HSE06 + Boltzmann transport with a constant relaxation time gives Zr3Au2Al (#227) (r2SCAN structure) (remark: the same calculation in r2SCAN missed its lab check on Hall coefficients for a constant mean free path) an ordinary Hall coefficient R_0 in the weak-field limit at 295 K (negative for electron-like carriers) of 17.6 ×10⁻¹⁰ m³/C.